First-principles data

Al4GaN2P3 [I-4m2] by HSE06 hybrid DFT -> theoretical band-gap energy 0.6 eV
CdNaI3 [R-3], -2% biaxial strain in the (0001) plane by HSE06 hybrid DFT -> cell volume per atom 36 Å³/atom
Lu2Ru2O7 [Fd-3m] by DFT (PBEsol) -> density of states within about 0.4 eV of the Fermi energy 0.704 states/eV per atom, spin polarization near the Fermi level -12.09 %, largest local spin magnetic moment μ_spin 0.292 μ_B
high tridymite (silicon dioxide), +1.2% shear strain between [1-100] and [0001] by GLLB-SC -> conduction-band effective mass 0.62 m₀; vs experimental value: SiO2 (amorphous): electron mass 0.5 m_e (film, tunnelling effective mass, thermally grown thin oxide, Fowler-Nordheim tunnelling)